{"formula": "CoTa₂", "sg": "#140", "case": "Ir atom occupying a Co lattice site (Ir_Co), substitution level 1/8", "xc": "r2SCAN", "density of states within about 0.4 eV of the Fermi level [states/eV per atom]": 0.862}
{"formula": "Pd2AgTe4", "sg": "I41/amd", "case": "Se substituting for Te, 1 in 16", "xc": "PBEsol", "density of states within about 0.4 eV of the Fermi level [states/eV per atom]": 0.554}
{"formula": "Pd₄Zr₃Sb₄", "sg": "#1", "xc": "HISS", "density of states within about 0.4 eV of the Fermi level [states/eV per atom]": 0.183}
{"formula": "TaMoCo5Pt", "sg": "Amm2", "xc": "AM05", "density of states within about 0.4 eV of the Fermi level [states/eV per atom]": 0.912, "spin polarisation near the Fermi level [%]": -6.65, "largest spin moment on one atom [μB]": 0.388}
{"formula": "RhTi₂", "sg": "#139", "case": "Nb atom occupying a Ti lattice site (Nb_Ti), dopant: Nb, 10%", "xc": "HSE06", "density of states within about 0.4 eV of the Fermi level [states/eV per atom]": 0.337}
{"formula": "Sn₂Cu₄Sr", "sg": "#140", "case": "Ca atom occupying a Sr lattice site (Ca_Sr), substitution level 1/4", "xc": "HSE06", "density of states within about 0.4 eV of the Fermi level [states/eV per atom]": 0.232}
{"formula": "GaRu₃Ti₂", "sg": "#123", "case": "neutral vacant Ga site (Va_Ga), simulation box of 24 atoms", "xc": "r2SCAN", "density of states within about 0.4 eV of the Fermi level [states/eV per atom]": 0.585}
{"formula": "Ga₃Sc₄Ge", "sg": "#25", "case": "neutral vacant Sc site (Va_Sc) (next to 5 Ga and 2 Ge), simulation box of 32 atoms", "xc": "HSE06", "density of states within about 0.4 eV of the Fermi level [states/eV per atom]": 0.527}
{"formula": "Co₄Si₅", "sg": "#11", "case": "Fe atom occupying a Co lattice site (Fe_Co) (site 1 of 4), substitution level 1/16", "xc": "PBEsol", "density of states within about 0.4 eV of the Fermi level [states/eV per atom]": 0.449}
{"formula": "CuURbS₃", "sg": "#63", "case": "P atom occupying a S lattice site (P_S) (5-fold site), substitution level 1/18", "xc": "PBEsol", "density of states within about 0.4 eV of the Fermi level [states/eV per atom]": 0.935, "spin polarisation near the Fermi level [%]": 96.05, "net spin moment of the cell [μB]": 11, "largest spin moment on one atom [μB]": 1.746}
{"formula": "AgBa₂", "sg": "#157", "case": "neutral vacant Ba site (Va_Ba) (11-fold site), simulation box of 27 atoms", "xc": "LDA", "density of states within about 0.4 eV of the Fermi level [states/eV per atom]": 0.994}
{"formula": "TaS2", "case": "sheet", "xc": "r2SCAN", "remark": "doubtful: the cell's symmetry or starting geometry may have kept it from a lower structure", "density of states within about 0.4 eV of the Fermi level [states/eV per atom]": 0.613}
{"formula": "Zn₂Cu₂Mg₃P₄", "sg": "#164", "case": "neutral vacant Zn site (Va_Zn), simulation box of 33 atoms", "xc": "PBEsol", "density of states within about 0.4 eV of the Fermi level [states/eV per atom]": 0.205}
{"formula": "V2Pt9Au", "sg": "P4/mmm", "case": "neutral Pt vacancy (site 3 of 4), 24-atom cell", "xc": "AM05", "density of states within about 0.4 eV of the Fermi level [states/eV per atom]": 1.025, "spin polarisation near the Fermi level [%]": 11.78, "largest spin moment on one atom [μB]": 0.525}
{"formula": "SnLa₅Ge₂", "sg": "#69", "case": "neutral interstitial O atom (Oᵢ), simulation box of 32 atoms", "xc": "LDA", "density of states within about 0.4 eV of the Fermi level [states/eV per atom]": 0.978}
{"formula": "Cu₂CoTi", "sg": "#123", "xc": "r2SCAN", "density of states within about 0.4 eV of the Fermi level [states/eV per atom]": 1.012}